Crystal; System; Method; Remark; Result
defect-free freestanding graphene with one H atom on it; -; HSE06-D3(BJ) on r²SCAN+rVV10 geometries; "r2SCAN+rVV10 missed the one such barrier measured; the atom probably desorbs more easily than it passes; partly strain, at r2SCAN+rVV10's lattice constant"; energy barrier from its landing spot through the sheet to the opposite side 4.30 eV
a rearranged form of amorphous InGaZnO4 with OH, after replacing 1.7 OH per nm² by Cl; 1.16 nm² cell; RPBE//r²SCAN+rVV10; one patch of a glass that a learned potential made; vacuum-level shift ΔE_vac from the unmodified surface, with the slab-interior potential as reference 0.63 eV
isolated H adatom on the bare GaN(10-10) surface; -; transition-state theory on r²SCAN+rVV10; this method missed its lab check on barriers; "hopping rate per path in the easiest direction at 25 °C 1.4e-19 s⁻¹; hopping rate per path in the easiest direction at 100 °C 4.1e-13 s⁻¹; hopping rate per path in the easiest direction at 250 °C 1e-05 s⁻¹; hopping rate per path in the easiest direction at 400 °C 0.14 s⁻¹"
wurtzite GaN with Sc on 50% of the cation sites; (0001) film at +2% biaxial strain, one quasi-random Ga24Sc24N48 cell; LDA; not checked against measurements; v_L along c at constant D 6.68 km/s
Al at the Σ11 (113)[1-10] STGB of Rh (fcc); solute in place of Rh, solute density per area 1.19 nm⁻²; r²SCAN + Landauer transport; "this method missed its lab check on pure metals' clean boundaries; may not be converged"; "increase in resistance-area product over the clean boundary 0.051 fΩ m²; ASR (area-specific resistance) 0.245 fΩ m²; mean probability of electron backscattering at the interface 36.6 %; ballistic Landauer conductance per unit area 1.496 ×10¹⁵ S/m²"
O interstitial defect in amorphous In2O3; site-averaged; HSE06; "a learned potential made the glass; not checked against measurements, and a related check on crystals missed; the RPA puts such levels lower in energy"; (0/2-) thermodynamic transition level below the conduction band edge 0.47 eV
amorphous In-Ga-Zn oxide (In:Ga:Zn = 4:1:1); Ga atom (bonded to 5 O at 1.87 to 2.06 Å), defect-free, quenched sample 1; r2SCAN; "such values missed their lab check; a learned potential made the glass"; "nuclear quadrupole coupling constant C_Q of ⁷¹Ga 11.6 MHz; η (EFG) 0.85"
clean Si(001)-2×1, with one Sn atom just under the site; reaction AsH3(g) → AsH2* + H* (dissociative adsorption) at the two atoms of one dimer (bare Si and bare Si), 2.36 nm² cell; r²SCAN+rVV10; -; "d(As-Si) of the new bond, product 2.38 Å; d(H-Si) of the new bond, product 1.49 Å"